| Compound | Symmetry | System | Theory | Remark | Result |
|---|---|---|---|---|---|
| alpha-aluminium oxide | - | aluminum-site silicon paired with a vacant oxygen site (Si$_\text{Al}$–Va$_\text{O}$), minimum-energy configuration at every charge state | HSE06 | the supercell may bias an open shell's anisotropy; not checked against measurements | change in formation energy at a hydrostatic volume change of -1.5% (charge -2, Fermi level at the valence band top) 297 meV; change in formation energy at a hydrostatic volume change of +1.5% (charge -2, Fermi level at the valence band top) -311 meV; change in formation energy at -2% biaxial strain in the (001) plane (charge -2, Fermi level at the valence band top) 566 meV; change in formation energy at +2% biaxial strain in the (001) plane (charge -2, Fermi level at the valence band top) -1117 meV; change in formation energy at -1% strain under uniaxial stress along [100] in the most favourable orientation (charge -2, Fermi level at the valence band top) -3 meV; change in formation energy at +1% strain under uniaxial stress along [100] in the most favourable orientation (charge -2, Fermi level at the valence band top) -266 meV |
| alpha-quartz silicon dioxide | - | silicon-site carbon (C$_\text{Si}$), charge +1, spin 1/2, about C1 symmetry, nucleus: Si with 4 O at 1.61 to 1.62 Å, 3.49 Å from the atom with the most spin | PBEsol on HSE06 geometries | the isotropic part lacks core polarization | isotropic ²⁹Si hyperfine coupling a 2.94 MHz; axial ²⁹Si hyperfine coupling b (A∥ = a + 2b) -0.59 MHz |
| SiMe3(NMe2) adsorbed on bare Ir(111) | - | coverage 0.98 per nm², intact | vdW-DF2 | the same calculation in r2SCAN+rVV10 missed its lab check | adsorption energy (negative if bound) -0.76 eV |
| diamond cubic silicon | Fd$\bar{3}$m, no. 227 | interstitial niobium atom (Nb$_\text{i}$), charge 0, spin 1/2, about C3v symmetry, nucleus: Nb with 10 Si at 2.45 to 2.81 Å, part of the defect and with the most spin | PBEsol on HSE06 geometries | sensitive to the k-mesh | net spin on the atom (in its Voronoi cell) 0.212 electrons |